reaction Al(acac)I2* → AlI2* + acac* on Al/Cu-terminated θ-CuAl2(101), acac: acetylacetonate | rev-vdW-DF2 (remark: this method puts whole depositions too far uphill) | reaction energy relative to isolated adsorbed species, without coadsorbate interactions 0.10 eV
non-crystalline SiO2 with 4.1 surface OH per nm², reaction O-H* + O-Ni(acac)* → (O)2Ni* + Hacac (later ligand exchange; following O-H* + Ni(acac)2 → O-Ni(acac)* + Hacac; the grafted Ni is bonded to one O, one OH and one Si of the surface), 1.45 nm² surface cell | RPBE//r2SCAN+rVV10 (remark: not checked against measurements; a second program differs on some of this step's energies; a structure isn't fully relaxed; one patch of a glass that a learned potential made) | surface reaction energy excluding product desorption 0.67 eV
elementary step CH2C(O)CHCO* + O* → CHC(O)CHCO* + OH* on Rh(100) | rev-vdW-DF2 (remark: not checked against measurements) | reaction energy relative to isolated adsorbed species, without coadsorbate interactions 0.35 eV
elementary step N2O* → NO* + N* on CH3-covered Ru(0001) with 5.9 preadsorbed CH3 per nm², surface cell area 1.02 nm² | r2SCAN+rVV10//rev-vdW-DF2 (remark: not checked against measurements) | reaction energy relative to isolated adsorbed species, without coadsorbate interactions -2.17 eV
elementary step RuCl2(CO)3* + AlCl2* → RuCl(CO)3* + AlCl3* on Al/Ru-terminated RuAl(110) | RPBE//rev-vdW-DF2 (remark: this method puts whole depositions too far uphill) | reaction energy relative to isolated adsorbed species, without coadsorbate interactions -0.52 eV